{"formula": "Os(0001) on HfO2(210) (polar orthorhombic hafnia structure)", "xc": "r²SCAN+rVV10 with HSE06 band edges", "n-type Schottky barrier height [eV]": 2.88}
{"formula": "SnS/PdSe2 van der Waals heterostructure", "xc": "r²SCAN+rVV10 with HSE06 band edges", "remark": "this method failed a lab check: barrier for holes", "valence-band offset (PdSe2 minus SnS) [eV]": -0.681}
{"formula": "film of tetragonal TiSb2(112) on orthorhombic MgSiN2(010)", "xc": "r²SCAN+rVV10", "shortest interatomic distance across the interface [Å]": 1.91, "interface dipole barrier [eV]": 0.78}
{"formula": "In0.6875Al0.3125P/In0.9375Al0.0625P on InP(110)", "xc": "HSE06+SOC", "conduction-band offset (In0.9375Al0.0625P minus In0.6875Al0.3125P) [eV]": -0.215, "valence-band offset (In0.6875Al0.3125P minus In0.9375Al0.0625P) [eV]": -0.030, "calculated bandgap of In0.6875Al0.3125P [eV]": 1.712, "calculated bandgap of In0.9375Al0.0625P [eV]": 1.468}